Computed values

tetragonal Sc2CrN3 (I4/mmm), on the lattice of Sc2TiN3 / PBEsol+DMFT / largest persistent d-electron local moment in the paramagnet: 2.860 Bohr magnetons / highest instantaneous on-site magnetic moment of the d electrons: 3.082 Bohr magnetons
tetragonal Y3PdGa2 (P4/mmm) / PBEsol+DMFT / largest persistent d-electron local moment in the paramagnet: 0.016 Bohr magnetons / highest instantaneous on-site magnetic moment of the d electrons: 0.761 Bohr magnetons / mass enhancement factor: 1.003
orthorhombic ordered Fe2As0.5P0.5 (Imma) / PBEsol+DMFT (remark: not the ground state) / largest persistent d-electron local moment in the paramagnet: 1.963 Bohr magnetons / highest instantaneous on-site magnetic moment of the d electrons: 2.433 Bohr magnetons / mass enhancement factor: 3.279
SrRu2Ge2 (I4/mmm) / PBEsol+DMFT / largest persistent d-electron local moment in the paramagnet: 0.052 Bohr magnetons / highest instantaneous on-site magnetic moment of the d electrons: 1.436 Bohr magnetons / mass enhancement factor: 1.119
tetragonal ZrTiZn (I4mm) / PBEsol+DMFT / largest persistent d-electron local moment in the paramagnet: 0.206 Bohr magnetons / highest instantaneous on-site magnetic moment of the d electrons: 1.691 Bohr magnetons / mass enhancement factor: 1.122
cubic Ni3SnN (Pm-3m) / PBEsol+DMFT / largest persistent d-electron local moment in the paramagnet: 0.076 Bohr magnetons / highest instantaneous on-site magnetic moment of the d electrons: 1.017 Bohr magnetons / mass enhancement factor: 1.306
trigonal TiSnTe4 (P3m1) / PBEsol+DMFT / largest persistent d-electron local moment in the paramagnet: 0.137 Bohr magnetons / highest instantaneous on-site magnetic moment of the d electrons: 1.517 Bohr magnetons / mass enhancement factor: 1.062
rhombohedral CuGaW2O6 (R3), -0.8% biaxial strain in the (0001) plane / PBEsol+DMFT / largest persistent d-electron local moment in the paramagnet: 0.000 Bohr magnetons / highest instantaneous on-site magnetic moment of the d electrons: 0.221 Bohr magnetons / mass enhancement factor: 1.000
orthorhombic TaNbTiN3 (Amm2) / PBEsol+DMFT / largest persistent d-electron local moment in the paramagnet: 0.134 Bohr magnetons / highest instantaneous on-site magnetic moment of the d electrons: 1.574 Bohr magnetons / mass enhancement factor: 1.125
AgCuO2 (Pmmm) / PBEsol+DMFT / largest persistent d-electron local moment in the paramagnet: 0.376 Bohr magnetons / highest instantaneous on-site magnetic moment of the d electrons: 0.843 Bohr magnetons / mass enhancement factor: 1.900
cubic Hf2MoFe (Fm-3m) / PBEsol+DMFT / largest persistent d-electron local moment in the paramagnet: 0.499 Bohr magnetons / highest instantaneous on-site magnetic moment of the d electrons: 1.858 Bohr magnetons / mass enhancement factor: 1.314
CaCoGeSi2 (I4mm) / PBEsol+DMFT / largest persistent d-electron local moment in the paramagnet: 0.076 Bohr magnetons / highest instantaneous on-site magnetic moment of the d electrons: 1.298 Bohr magnetons / mass enhancement factor: 1.104
cubic BaSrTiNbO6 (F-43m), on the lattice of BaSrZrNbO6 / PBEsol+DMFT / largest persistent d-electron local moment in the paramagnet: 0.252 Bohr magnetons / highest instantaneous on-site magnetic moment of the d electrons: 1.418 Bohr magnetons / mass enhancement factor: 1.373
trigonal HfMoS3Te (P3m1), +0.8% biaxial strain in the (0001) plane / PBEsol+DMFT / largest persistent d-electron local moment in the paramagnet: 0.000 Bohr magnetons / highest instantaneous on-site magnetic moment of the d electrons: 1.786 Bohr magnetons / mass enhancement factor: 1.020
rhombohedral SrNiCuSi (R3m) / PBEsol+DMFT / largest persistent d-electron local moment in the paramagnet: 0.049 Bohr magnetons / highest instantaneous on-site magnetic moment of the d electrons: 0.918 Bohr magnetons / mass enhancement factor: 1.110
tetragonal Ti2TaRh (P4/mmm) / PBEsol+DMFT / largest persistent d-electron local moment in the paramagnet: 0.117 Bohr magnetons / highest instantaneous on-site magnetic moment of the d electrons: 1.603 Bohr magnetons / mass enhancement factor: 1.120
orthorhombic Co5Ti (Amm2) / PBEsol+DMFT / largest persistent d-electron local moment in the paramagnet: 0.480 Bohr magnetons / highest instantaneous on-site magnetic moment of the d electrons: 1.617 Bohr magnetons / mass enhancement factor: 1.770
hexagonal MnPd5 (P-62m), +6.75% shear strain between [1-100] and [11-20] / PBEsol+DMFT (remark: not the ground state) / largest persistent d-electron local moment in the paramagnet: 4.134 Bohr magnetons / highest instantaneous on-site magnetic moment of the d electrons: 4.208 Bohr magnetons
rhombohedral Zr2Ti2C3 (R-3m) / PBEsol+DMFT / largest persistent d-electron local moment in the paramagnet: 0.144 Bohr magnetons / highest instantaneous on-site magnetic moment of the d electrons: 1.533 Bohr magnetons / mass enhancement factor: 1.135
orthorhombic TiCoCuAl (Pmmm) / PBEsol+DMFT / largest persistent d-electron local moment in the paramagnet: 0.222 Bohr magnetons / highest instantaneous on-site magnetic moment of the d electrons: 1.636 Bohr magnetons / mass enhancement factor: 1.270
cubic TiCoPtCu (F-43m) / PBEsol+DMFT / largest persistent d-electron local moment in the paramagnet: 0.268 Bohr magnetons / highest instantaneous on-site magnetic moment of the d electrons: 1.578 Bohr magnetons / mass enhancement factor: 1.407
tetragonal Al3CoNi2 (P4/mmm) / PBEsol+DMFT / largest persistent d-electron local moment in the paramagnet: 0.162 Bohr magnetons / highest instantaneous on-site magnetic moment of the d electrons: 1.325 Bohr magnetons / mass enhancement factor: 1.238
orthorhombic WNi2 (Cmcm) / PBEsol+DMFT / largest persistent d-electron local moment in the paramagnet: 0.030 Bohr magnetons / highest instantaneous on-site magnetic moment of the d electrons: 1.046 Bohr magnetons / mass enhancement factor: 1.193
trigonal CoCuW2P4 (P-3m1) / PBEsol+DMFT / largest persistent d-electron local moment in the paramagnet: 0.066 Bohr magnetons / highest instantaneous on-site magnetic moment of the d electrons: 1.309 Bohr magnetons / mass enhancement factor: 1.059